| formula | space group | functional | result | measured |
|---|---|---|---|---|
| BaSe2 | I4/mcm, tetragonal | r2SCAN+rVV10 | ρ_calc 5.25 g/cm³; energy relative to the most stable decomposition products 12 meV per atom; cohesive energy Ec 4.17 eV per atom | BaSe2 (ThC2 type, C2/c): density = 4.94 g/cm³ (X-ray diffraction) |
| ZnSc9N10 | P4/m | r2SCAN | ρ_calc 4.49 g/cm³; energy relative to the most stable decomposition products 78 meV per atom; cohesive energy Ec 6.17 eV per atom; N(EF) 0.20 per eV per atom | - |
| LaCu3O4 | Pm-3n | r2SCAN | ρ_calc 6.89 g/cm³; energy relative to the most stable decomposition products 65 meV per atom; cohesive energy Ec 4.95 eV per atom; N(EF) 0.34 per eV per atom | - |
| TiAuAl | F-43m, cubic | r2SCAN | ρ_calc 8.08 g/cm³; cohesive energy Ec 4.41 eV per atom | - |